[DFT (LDA)] CuAgGe2P2S2 (space group No. 6) (remark: doubtful: it includes the strain energy of another functional's geometry): energy of mixing from CuGePS and AgGePS in the R3m structure = 13.33 meV/atom
[DFT (r2SCAN)] Cu3AgGe4P4S4 (space group R3m): energy of mixing from CuGePS and AgGePS in the R3m structure = 14.46 meV/atom